First-principles data

potassium tetrabromoindate [Pnna, no. 52] by HSE06+D3 => magnetization M 0.00 μ_B/atom
Ca2AlO3Br [P4/nmm, no. 129] by QSGW with the vertex => vertex-corrected QSGW band gap 7.91 eV, E_g^dir (QSGW + vertex) 8.23 eV
BaV4O9 [P2/c, no. 13] by r²SCAN+U => density ρ 4.79 g/cm3, signed distance to the hull of all other phases (positive above) 7 meV atom⁻¹
Y4BiTe3 [I4/mmm, no. 139] by r²SCAN+D4 => magnetization M 0.00 μ_B/atom
BiNiIO6 [P-31c, no. 163] by r²SCAN => maximum local magnetic moment 1.64 μB, volume magnetization μ_0M 0.00 T, energy of the lowest non-ferromagnetic order relative to the ferromagnetic state -4 meV per magnetic atom
Cu2HfIn [Fm-3m, no. 225] by r²SCAN, from the optical spectrum => plasma frequency ω_p of the free electrons 5.59 eV
Cu [Fm-3m] by Meep, on r²SCAN => wire-grid PER at 193 nm 10.0 dB, TM transmittance of the wire-grid polarizer at 193 nm 23 %
Ti3SnO [Pm-3m, no. 221] by r²SCAN => density ρ 6.21 g/cm3, signed distance to the hull of all other phases (positive above) 92 meV atom⁻¹, E_coh per atom 5.30 eV per atom, electronic DOS g(E_F) 0.74 per eV per atom